Calculated properties

* amorphous SiO2 with 4.1 OH per nm², Mo(CO)6 adsorbed on a full inhibitor layer of CF3COOH (bound by CF3COOH + OH* → C2O2F3* + H2O; 3.4 per nm²), 1.45 nm² cell: transition-state theory on r2SCAN+rVV10 (remark: not checked against measurements; one patch of a glass that a learned potential made; the slab has a lower form; with estimated vibrations) Arrhenius activation energy of molecular desorption (250 °C) 0.51 eV, log10 of the prefactor of molecular desorption in s⁻¹ (250 °C) 16.4, log10 of the rate constant of molecular desorption in s⁻¹ (150 °C) 10.4, log10 of the rate constant of molecular desorption in s⁻¹ (250 °C) 11.5, log10 of the rate constant of molecular desorption in s⁻¹ (350 °C) 12.3
* O-precovered Ru(0001) (θ = 0.25 ML, hcp hollows, 2×2 structure), RuO4 adsorbed, slab cell with a surface area of 1.01 nm²: transition-state theory on r2SCAN+rVV10 (remark: not checked against measurements; a lower, reacted state exists) Arrhenius activation energy of molecular desorption (250 °C) 3.71 eV, log10 of the prefactor of molecular desorption in s⁻¹ (250 °C) 17.1, log10 of the rate constant of molecular desorption in s⁻¹ (150 °C) -27.2, log10 of the rate constant of molecular desorption in s⁻¹ (250 °C) -18.7, log10 of the rate constant of molecular desorption in s⁻¹ (350 °C) -13.0, log10 of the rate constant of molecular desorption in s⁻¹ (450 °C) -8.9
* a-Al2O3 slab with 7.2 surface OH per nm², HfCl4 adsorbed on a full inhibitor layer of acetic acid (bound by AcOH + OH* → C2H3O2* + H2O; 5.4 per nm²), slab cell with a surface area of 1.11 nm²: transition-state theory on HSE06-D3(BJ)//r2SCAN+rVV10 (remark: not checked against measurements; one patch of a glass that a learned potential made; the reference layer relaxed to a lower form; the slab has a lower form; with estimated vibrations) Arrhenius activation energy of molecular desorption (250 °C) 1.76 eV, log10 of the rate constant of molecular desorption in s⁻¹ (150 °C) -2.2, log10 of the rate constant of molecular desorption in s⁻¹ (250 °C) 1.8, log10 of the rate constant of molecular desorption in s⁻¹ (350 °C) 4.5
* β-Si3N4(0001) with 6.0 OH/nm² and 6.0 NH/nm², ethanol adsorbed, slab cell with a surface area of 1.50 nm²: transition-state theory on rev-vdW-DF2//r2SCAN+rVV10 (remark: not checked against measurements; the slab has a lower form) Arrhenius activation energy of molecular desorption (250 °C) 0.62 eV, log10 of the rate constant of molecular desorption in s⁻¹ (150 °C) 9.3, log10 of the rate constant of molecular desorption in s⁻¹ (250 °C) 10.7, log10 of the rate constant of molecular desorption in s⁻¹ (350 °C) 11.7, log10 of the rate constant of molecular desorption in s⁻¹ (450 °C) 12.3